Calculated properties

At the LDA level, VNO [P21/c, #14] shows an E_form of -1.65 eV per atom.
According to LDA, Si3Ge2Sn [P3m1, #156] has an E_form of 0.09 eV per atom.
According to LDA, Sc2TlO4F [C2/m, #12] (remark: doubtful: it includes the strain energy of another functional's geometry) has an E_form of -2.92 eV per atom.
According to r²SCAN, Ni8Ga intermetallic [I4/mmm, #139] has an E_form of -0.10 eV per atom.
According to r2SCAN+D4, LaLuAg2Cu2Zn6 [Imm2] has an E_form of -0.25 eV per atom.
At the HSE06 level, tantalum ruthenium nitride (TaRuN2) [P321, #150] shows an E_form of -0.27 eV per atom.
According to PBEsol, cadmium zinc mercury selenide (Cd4ZnHgSe6) [P1, #1] has an E_form of -0.52 eV per atom.
At the PBEsol+D3(BJ) level, NaKS [P4/nmm] shows an E_form of -1.02 eV per atom.
At the PBEsol level, HfNiCu intermetallic [I4mm, #107] shows an E_form of -0.35 eV per atom.
According to optB88-vdW, MgHg2Zn2Se5 [I-4m2] (remark: doubtful: it includes the strain energy of another functional's geometry) has an E_form of -0.58 eV per atom.
At the HSE06 level, Ca2Mn2Ge2C [C2/m] (remark: doubtful) shows an E_form of -0.21 eV per atom.
At the MS2 level, MgZrPdAl intermetallic [F-43m, #216] shows an E_form of -0.48 eV per atom.